DFT results

PBE0-D4//rev-vdW-DF2 run on solid phase of Ta2Br10, molecular solid crystallizing in C2/m, primitive cell containing 3 formula units (remark: the same calculation in rev-vdW-DF2 missed its lab check on differences between like compounds; melting and decomposition are ignored) finished: log10 VP (Pa, 25 °C) = -1.6, log10 VP (Pa, 75 °C) = 0.8, log10 VP (Pa, 125 °C) = 2.6, log10 VP (Pa, 175 °C) = 4.0, sublimation temperature at 1 Torr vapor pressure = 384 K
r2SCAN-D4//rev-vdW-DF2 run on solid Cu(C8H14NO)2 (C8H14NO has SMILES CC([O-])=CC(C)=NC(C)C), molecular crystal, space group C2/c, 2 formula units per primitive cell (remark: the same calculation in rev-vdW-DF2 missed its lab check on differences between like compounds; melting and decomposition are ignored; this method overstates metal-organics' vapor pressures, on average over tenfold) finished: log10 VP (Pa, 25 °C) = -2.3, log10 VP (Pa, 100 °C) = 1.6, log10 VP (Pa, 150 °C) = 3.4, log10 VP (Pa, 200 °C) = 4.8, sublimation temperature at 1 Torr vapor pressure = 386 K
PBE0-D4//rev-vdW-DF2 run on solid phase of Zr(C5H5)2Cl2, molecular solid crystallizing in P-1, primitive cell containing 4 formula units (remark: the same calculation in rev-vdW-DF2 missed its lab check on differences between like compounds; melting and decomposition are ignored; this method overstates metal-organics' vapor pressures, on average over tenfold) finished: log10 VP (Pa, 25 °C) = -1.1, log10 VP (Pa, 100 °C) = 2.3, log10 VP (Pa, 150 °C) = 3.8, log10 VP (Pa, 200 °C) = 5.0, sublimation temperature at 1 Torr vapor pressure = 369 K
rev-vdW-DF2 run on solid Nb(C2H6Se)Cl5 (C2H6Se has SMILES C[Se]C), molecular crystal, space group Cmc21, 2 formula units per primitive cell (remark: this method missed its lab check on differences between like compounds; melting and decomposition are ignored; this method overstates metal-organics' vapor pressures, on average over tenfold; this functional's sublimation energies depend on the pseudopotentials) finished: log10 VP (Pa, 25 °C) = -1.6, log10 VP (Pa, 50 °C) = -0.3, log10 VP (Pa, 100 °C) = 1.8, log10 VP (Pa, 150 °C) = 3.4, sublimation temperature at 1 Torr vapor pressure = 383 K
r2SCAN+rVV10//rev-vdW-DF2 run on solid C8H12GeO8 (SMILES CC(=O)[O][Ge]([O]C(C)=O)([O]C(C)=O)[O]C(C)=O), molecular solid, P-421c, 2 f.u. per primitive cell, assumed isostructural with the silicon analogue (remark: the same calculation in rev-vdW-DF2 missed its lab check on differences between like compounds; melting and decomposition are ignored) finished: log10 VP (Pa, 25 °C) = -4.3, log10 VP (Pa, 100 °C) = -0.2, log10 VP (Pa, 150 °C) = 1.7, log10 VP (Pa, 200 °C) = 3.2, sublimation temperature at 1 Torr vapor pressure = 437 K
rev-vdW-DF2 run on solid Al(tmeda)H3, infinite chains, sp. gr. P21/c, primitive cell containing 4 f.u. (remark: this method missed its lab check on differences between like compounds; melting and decomposition are ignored; this method overstates metal-organics' vapor pressures, on average over tenfold; this functional's sublimation energies depend on the pseudopotentials) finished: log10 VP (Pa, 25 °C) = -3.2, log10 VP (Pa, 75 °C) = -0.3, log10 VP (Pa, 125 °C) = 1.8, log10 VP (Pa, 175 °C) = 3.4, sublimation temperature at 1 Torr vapor pressure = 408 K
PBE0-D4//rev-vdW-DF2 run on solid phase of W2Br8S2, molecular solid crystallizing in P21/c, primitive cell containing 2 formula units (remark: the same calculation in rev-vdW-DF2 missed its lab check on differences between like compounds; melting and decomposition are ignored; the crystal's vibrations may need more k-points) finished: log10 VP (Pa, 25 °C) = -3.9, log10 VP (Pa, 75 °C) = -1.2, log10 VP (Pa, 125 °C) = 0.8, log10 VP (Pa, 175 °C) = 2.4, sublimation temperature at 1 Torr vapor pressure = 440 K
rev-vdW-DF2 run on solid Zr2(C6H18N4Si)2(NMe2)4 (C6H18N4Si has SMILES CN(C)[Si]([N-2])(N(C)C)N(C)C), molecular crystal, space group C2/c, 2 formula units per primitive cell (remark: this method missed its lab check on differences between like compounds; melting and decomposition are ignored; this method overstates metal-organics' vapor pressures, on average over tenfold; this functional's sublimation energies depend on the pseudopotentials) finished: log10 VP (Pa, 25 °C) = -9.9, log10 VP (Pa, 175 °C) = 0.1, log10 VP (Pa, 225 °C) = 2.0, log10 VP (Pa, 275 °C) = 3.6, sublimation temperature at 1 Torr vapor pressure = 501 K
rev-vdW-DF2 run on solid Al(C5H7O3)3 (C5H7O3 has SMILES COC(=O)C=C(C)[O-]), molecular solid crystallizing in P-1, primitive cell containing 2 formula units (remark: this method missed its lab check on differences between like compounds; melting and decomposition are ignored; this method overstates metal-organics' vapor pressures, on average over tenfold; a very soft mode may overstate the entropy and pressure; this functional's sublimation energies depend on the pseudopotentials) finished: log10 VP (Pa, 25 °C) = -3.7, log10 VP (Pa, 75 °C) = -0.2, log10 VP (Pa, 125 °C) = 2.4, log10 VP (Pa, 175 °C) = 4.4, sublimation temperature at 1 Torr vapor pressure = 392 K
PBE0-D4//rev-vdW-DF2 run on solid phase of Ru(C6H4F3S)(C5H5), molecular solid crystallizing in P-1, primitive cell containing 2 formula units (remark: the same calculation in rev-vdW-DF2 missed its lab check on differences between like compounds; melting and decomposition are ignored; this method overstates metal-organics' vapor pressures, on average over tenfold) finished: log10 VP (Pa, 25 °C) = 1.8, log10 VP (Pa, 75 °C) = 3.8, log10 VP (Pa, 125 °C) = 5.3, sublimation temperature at 1 Torr vapor pressure = 305 K
r2SCAN-D4//rev-vdW-DF2 run on solid Si6Cl12 (SMILES Cl[Si]1(Cl)[Si](Cl)(Cl)[Si](Cl)(Cl)[Si](Cl)(Cl)[Si](Cl)(Cl)[Si]1(Cl)Cl), molecular solid crystallizing in C2/c, primitive cell containing 2 formula units (remark: the same calculation in rev-vdW-DF2 missed its lab check on differences between like compounds; melting and decomposition are ignored) finished: log10 VP (Pa, 25 °C) = 0.4, log10 VP (Pa, 75 °C) = 2.6, log10 VP (Pa, 125 °C) = 4.2, log10 VP (Pa, 175 °C) = 5.5, sublimation temperature at 1 Torr vapor pressure = 337 K
rev-vdW-DF2 run on solid Cu(C4H2Cl6N3)2 (C4H2Cl6N3 has SMILES N=C(N=C([NH-])C(Cl)(Cl)Cl)C(Cl)(Cl)Cl), molecular crystal, space group P-1, Z = 1 in the primitive cell (remark: this method missed its lab check on differences between like compounds; melting and decomposition are ignored; this method overstates metal-organics' vapor pressures, on average over tenfold; a very soft mode may overstate the entropy and pressure; this functional's sublimation energies depend on the pseudopotentials) finished: log10 VP (Pa, 25 °C) = -10.7, log10 VP (Pa, 200 °C) = 0.3, log10 VP (Pa, 250 °C) = 2.1, log10 VP (Pa, 300 °C) = 3.6, sublimation temperature at 1 Torr vapor pressure = 524 K
rev-vdW-DF2 run on solid In(C5H10NOS)(Et)2 (C5H10NOS has SMILES CCN(CC)C(=O)[S-]), molecules joined by long bonds, space group P21/c, 4 formula units per primitive cell (remark: this method missed its lab check on differences between like compounds; melting and decomposition are ignored; this method overstates metal-organics' vapor pressures, on average over tenfold; this functional's sublimation energies depend on the pseudopotentials) finished: log10 VP (Pa, 25 °C) = -2.6, log10 VP (Pa, 50 °C) = -0.9, log10 VP (Pa, 100 °C) = 1.7, log10 VP (Pa, 150 °C) = 3.7, sublimation temperature at 1 Torr vapor pressure = 382 K
r2SCAN+rVV10//rev-vdW-DF2 run on solid Cu(C7H10)(C5F7O2) (C7H10 has SMILES C=C(C)C#CCC, C5F7O2 has SMILES O=C(C(F)=C([O-])C(F)(F)F)C(F)(F)F), molecular solid crystallizing in P21/c, primitive cell containing 4 formula units (remark: the same calculation in rev-vdW-DF2 missed its lab check on differences between like compounds; melting and decomposition are ignored) finished: log10 VP (Pa, 25 °C) = -3.5, log10 VP (Pa, 75 °C) = -0.4, log10 VP (Pa, 125 °C) = 1.9, sublimation temperature at 1 Torr vapor pressure = 404 K
r2SCAN+rVV10//rev-vdW-DF2 run on solid Cu(C14H28N3OS)2 (C14H28N3OS has SMILES CC(C)N(C(=O)N=C([S-])N(C(C)C)C(C)C)C(C)C), molecular crystal, space group P-1, Z = 1 in the primitive cell (remark: the same calculation in rev-vdW-DF2 missed its lab check on differences between like compounds; melting and decomposition are ignored; a very soft mode may overstate the entropy and pressure) finished: log10 VP (Pa, 25 °C) = -15.0, log10 VP (Pa, 200 °C) = -1.2, log10 VP (Pa, 250 °C) = 1.1, log10 VP (Pa, 300 °C) = 2.9, sublimation temperature at 1 Torr vapor pressure = 551 K
PBE0-D4//rev-vdW-DF2 run on solid Ga(py)I3, molecular solid crystallizing in P-1, primitive cell containing 2 formula units (remark: the same calculation in rev-vdW-DF2 missed its lab check on differences between like compounds; melting and decomposition are ignored; this method overstates metal-organics' vapor pressures, on average over tenfold; a very soft mode may overstate the entropy and pressure) finished: log10 VP (Pa, 25 °C) = -6.8, log10 VP (Pa, 125 °C) = -1.1, log10 VP (Pa, 175 °C) = 0.7, log10 VP (Pa, 225 °C) = 2.2, sublimation temperature at 1 Torr vapor pressure = 496 K
r2SCAN-D4//rev-vdW-DF2 run on solid phase of TiCl4, molecular solid crystallizing in P21/c, primitive cell containing 4 formula units (remark: the same calculation in rev-vdW-DF2 missed its lab check on differences between like compounds; melting and decomposition are ignored) finished: log10 VP (Pa, -100 °C) = 0.1, log10 VP (Pa, -50 °C) = 3.1, log10 VP (Pa, 0 °C) = 4.9, log10 VP (Pa, 25 °C) = 5.6, sublimation temperature at 1 Torr vapor pressure = 204 K
rev-vdW-DF2 run on solid phase of Nb4F20, molecular crystal, space group C2/m, Z = 1 in the primitive cell (remark: this method missed its lab check on differences between like compounds; melting and decomposition are ignored; this functional's sublimation energies depend on the pseudopotentials) finished: log10 VP (Pa, -25 °C) = -1.8, log10 VP (Pa, 25 °C) = 1.5, log10 VP (Pa, 75 °C) = 4.1, sublimation temperature at 1 Torr vapor pressure = 310 K
r2SCAN+rVV10//rev-vdW-DF2 run on solid Nb(NtBu)(NMe2)3, molecular crystal, R-3, Z = 2 (primitive cell), ordered model of the disordered structure (remark: the same calculation in rev-vdW-DF2 missed its lab check on differences between like compounds; melting and decomposition are ignored) finished: log10 VP (Pa, 25 °C) = -1.4, log10 VP (Pa, 75 °C) = 1.2, log10 VP (Pa, 125 °C) = 3.0, sublimation temperature at 1 Torr vapor pressure = 372 K
r2SCAN+rVV10//rev-vdW-DF2 run on solid Ga2(dmae)2(Me)4, molecular crystal, space group Pna21, hypothetical packing copied from the In analogue (remark: the same calculation in rev-vdW-DF2 missed its lab check on differences between like compounds; melting and decomposition are ignored) finished: log10 VP (Pa, 25 °C) = -2.7, log10 VP (Pa, 50 °C) = -1.1, log10 VP (Pa, 100 °C) = 1.4, log10 VP (Pa, 150 °C) = 3.2, sublimation temperature at 1 Torr vapor pressure = 392 K
PBE0-D4//rev-vdW-DF2 run on solid Al(C9H11F6N2O)(Me)2 (C9H11F6N2O has SMILES CN(C)CCN=C(C=C([O-])C(F)(F)F)C(F)(F)F), ordered P21/c representation of a disordered molecular crystal, 4-formula-unit primitive cell, hypothetically packed as in the analogous In compound (remark: the same calculation in rev-vdW-DF2 missed its lab check on differences between like compounds; melting and decomposition are ignored; this method overstates metal-organics' vapor pressures, on average over tenfold) finished: log10 VP (Pa, 25 °C) = 2.3, log10 VP (Pa, 75 °C) = 4.4, log10 VP (Pa, 125 °C) = 6.0, sublimation temperature at 1 Torr vapor pressure = 294 K
rev-vdW-DF2 run on solid Ru(C9H12)(C10H8) (C9H12 has SMILES C1=CC2CC=CC(C1)C2, C10H8 has SMILES c1ccc2ccccc2c1), molecular solid crystallizing in P-1, primitive cell containing 2 formula units (remark: this method missed its lab check on differences between like compounds; melting and decomposition are ignored; this method overstates metal-organics' vapor pressures, on average over tenfold; this functional's sublimation energies depend on the pseudopotentials) finished: log10 VP (Pa, 25 °C) = -4.3, log10 VP (Pa, 100 °C) = -0.2, log10 VP (Pa, 150 °C) = 1.7, log10 VP (Pa, 200 °C) = 3.2, sublimation temperature at 1 Torr vapor pressure = 435 K
r2SCAN-D4//rev-vdW-DF2 run on solid Zn4(OCH2tBu)4(Et)4, molecular crystal, space group P42/n, 2 formula units per primitive cell (remark: the same calculation in rev-vdW-DF2 missed its lab check on differences between like compounds; melting and decomposition are ignored; this method overstates metal-organics' vapor pressures, on average over tenfold; a very soft mode may overstate the entropy and pressure) finished: log10 VP (Pa, 25 °C) = -7.8, log10 VP (Pa, 175 °C) = 1.1, log10 VP (Pa, 225 °C) = 2.8, log10 VP (Pa, 275 °C) = 4.2, sublimation temperature at 1 Torr vapor pressure = 477 K
PBE0-D4//rev-vdW-DF2 run on solid Ir(C6H8)(C5H4Me) (C6H8 has SMILES C1=CCCC=C1), molecular crystal, space group P21/c, 4 formula units per primitive cell (remark: the same calculation in rev-vdW-DF2 missed its lab check on differences between like compounds; melting and decomposition are ignored; this method overstates metal-organics' vapor pressures, on average over tenfold) finished: log10 VP (Pa, 25 °C) = 1.0, log10 VP (Pa, 75 °C) = 3.2, log10 VP (Pa, 125 °C) = 4.9, sublimation temperature at 1 Torr vapor pressure = 322 K